Simulation summary

compound; space group; theory; result
NiH10P4O16; P-1, no. 2; r²SCAN+U+rVV10 shifted to the HSE06 gap; "long-wavelength refractive index 1.57; electronic part of the relative permittivity (εel) 2.48; refractive index at a wavelength of 589 nm 1.58; static electronic birefringence 0.060; birefringence value (Δn) at λ = 589 nm 0.062; νd 83"
Pt2CaSi2; I4/mmm, no. 139; r²SCAN; "plasma frequency ωp 6.34 eV; root mean square (RMS) electron velocity on the Fermi surface 8.67 ×10⁵ m/s; resistivity–mean free path product (ρλ) 11.1 ×10⁻¹⁶ Ω m²; plasma frequency along the direction where it is lowest 3.96 eV; largest intraband plasma frequency 7.25 eV; product of bulk resistivity and mean free path (ρ0λ) along the optimal axis 8.67 ×10⁻¹⁶ Ω m²"
YbNaF4; P1, no. 1; r²SCAN; "abs(m_spin) on Yb (SOC) 0.90 μ_B; net spin moment μS from a spin-orbit calculation 0.92 μB per formula unit"
In3Mg5K2; I4/mmm, no. 139; r²SCAN; "plasma frequency ωp 4.01 eV; root mean square (RMS) electron velocity on the Fermi surface 7.77 ×10⁵ m/s; resistivity–mean free path product (ρλ) 24.3 ×10⁻¹⁶ Ω m²; plasma frequency along the direction where it is lowest 0.97 eV; largest intraband plasma frequency 4.87 eV; product of bulk resistivity and mean free path (ρ0λ) along the optimal axis 16.6 ×10⁻¹⁶ Ω m²"
LaAg2Zn2; I4/mmm; r²SCAN; "lanthanum electric field gradient (Vzz) 4.83 ×10²¹ V/m²; lanthanum electric field gradient (EFG) asymmetry parameter 0.00; modulus of the lanthanum nuclear quadrupole coupling e²Qq/h 24.0 MHz; highest La NQR frequency 5.15 MHz; silver electric field gradient (Vzz) -2.25 ×10²¹ V/m²; silver electric field gradient (EFG) asymmetry parameter 0.00"
Kurrol's salt (NaPO3); P21/c; r²SCAN; "electron DOS effective mass 0.53 m_e; 300 K effective density of conduction-band states NC 9.6e+18 cm^-3; energy separation to the next conduction band 1.10 eV; effective mass of holes 23 m_e; density-of-states mass md* for holes 15 m_e; effective density of states in the valence band at 300 K 1.5e+21 cm^-3"
PbCrO4B; Pnma, no. 62; r²SCAN+U; "nearest-neighbour B–O distance 1.38 angstrom; nearest-neighbour Cr–O distance 1.94 angstrom; nearest-neighbour Pb–O distance 2.31 angstrom"
Pt4Nb9Ge; I4/mcm, no. 140; r²SCAN; "mean Bader effective charge QB of Nb 0.77 e; mean Bader effective charge QB of Pt -1.46 e; mean Bader effective charge QB of Ge -1.15 e"
FeOCl-type titanium nitride bromide; -; r²SCAN+rVV10; "mean Bader effective charge QB of Ti 2.05 e; mean Bader effective charge QB of N -1.49 e; mean Bader effective charge QB of Br -0.56 e"
RhMoTi3; Cmcm, no. 63; r²SCAN; "single-crystal elastic constant C44 61.3 GPa; single-crystal elastic constant C55 120 GPa; single-crystal elastic constant C66 63.2 GPa"
Mn8O13F3; P1, no. 1; HSE; calculated minimum direct band gap 1.22 eV
Co5ZrSc4; P4/mmm, no. 123; r²SCAN; "reflectivity at 450 nm 51 %; reflectivity at 550 nm 47 %; reflectivity at 633 nm 44 %; reflectivity at 650 nm 44 %"
K2CdPu3O12; P2/c; r²SCAN shifted to the HSE06 gap; "calculated onset energy in excess of the band gap Eg 0.04 eV; direct absorption edge (α = 10 μm⁻¹) 3.42 eV; direct contribution to the absorption coefficient at 589 nm 0.00 per μm; ideal solar conversion efficiency of a 0.5 micron thick PV cell without phonon-assisted absorption 8.7 %"
LaYTe2; R3m; r²SCAN+rVV10; "plasma frequency ωp 1.94 eV; root mean square (RMS) electron velocity on the Fermi surface 3.52 ×10⁵ m/s; resistivity–mean free path product (ρλ) 48.5 ×10⁻¹⁶ Ω m²; plasma frequency along the direction where it is lowest 1.66 eV; largest intraband plasma frequency 2.07 eV; product of bulk resistivity and mean free path (ρ0λ) along the optimal axis 44.7 ×10⁻¹⁶ Ω m²"
Rh5NiZr2; Pbam, no. 55; r²SCAN; "position of the reflectivity dip 610 nm; reflectivity at the bottom of the spectral dip 46 %"
CuMg(SeO3)2; C2/m; r²SCAN shifted to the HSE06 gap; "direct absorption edge (α = 1 μm⁻¹) 3.84 eV; calculated onset energy in excess of the band gap Eg 0.02 eV; direct absorption edge (α = 10 μm⁻¹) 3.84 eV; direct contribution to the absorption coefficient at 589 nm 0.00 per μm; ideal solar conversion efficiency of a 0.5 micron thick PV cell without phonon-assisted absorption 0.2 %"